| compound | case | theory | remark | energy of the transition state relative to the neutral passivated site alone and H2 in the gas [eV] |
|---|---|---|---|---|
| non-bridging O bonded to one Hf near the a-HfO2/1L MoS2 interface | 1.4 Å into the amorphous HfO2 from interface 1, total charge 0, reaction: O-H + H′2 → O-H′ + HH′ | RPBE | one path at one site in one model; more than one step, with one saddle converged; not checked against measurements | 1.98 |